Simulation summary

At the SevenNet-l3i5 (machine-learned potential) level, ZnCuO<sub>2</sub> [P3m1] shows an energy of formation of -0.87 eV/atom.